Calculations on the reaction Ru(tmm)(CO)3 → C7H5O3Ru* + H* (by C-H scission; Ru(tmm)(CO)3 = tricarbonyl(trimethylenemethane)ruthenium) at a full inhibitor layer of diethyl disulfide (bound by Et2S2 → 2 C2H5S*; 2.5 per nm²) on bare Ru(0001) surface (1.57 nm² periodic slab, gas held at 10 Pa) with transition-state theory on optB88-vdW//r²SCAN+rVV10 (remark: not checked against measurements; an unconfirmed saddle; the inhibitors move aside, over an unknown barrier; with estimated vibrations) yield a log10 of the rate constant of the reaction from the adsorbed state in s⁻¹ (250 °C) of 3.7.

Calculations on the reaction Cu(dmap)2 → C10H23CuN2O2* + H* (by C-H scission, with the H going to the surface's N; Cu(dmap)2 = bis(1-dimethylamino-2-propoxo)copper) on pristine TiN(100) (1.78 nm² periodic slab, gas held at 10 Pa) with transition-state theory on r²SCAN+rVV10 (remark: this method missed its lab check on sticking probabilities; the adsorbed molecule has a nearly broken bond; the product can fall back, so it assumes a further step that takes 1 s; with estimated vibrations) yield a log10 of the net rate per site in s⁻¹, ignoring competing reactions (150 °C) of -15.0, a log10 of the net rate per site in s⁻¹, ignoring competing reactions (250 °C) of -12.1, a log10 of the net rate per site in s⁻¹, ignoring competing reactions (350 °C) of -10.1 and a log10 of the net rate per site in s⁻¹, ignoring competing reactions (450 °C) of -8.7.